HSE06 on r²SCAN geometries run on amorphous InGaZnO4 (a-InGaZnO4), O atom (bonded to 1 In and 2 Ga; 3.32 Å from the defect) at an O vacancy (charge 0; the missing O was bonded to 2 In and 1 Zn; nearest metals In at 1.7 Å, In at 2.0 Å, Zn at 2.6 Å, Ga at 3.4 Å and Ga at 3.7 Å) (remark: such values missed their lab check; a learned potential made the glass) finished: oxygen-17 quadrupolar coupling C_Q = 5.78 MHz